crystal  symmetry  system  functional  E_vac − EF [eV]
SnSi4C2Ge3  Cm  (010) surface, 5.5 Å film  r2SCAN  5.00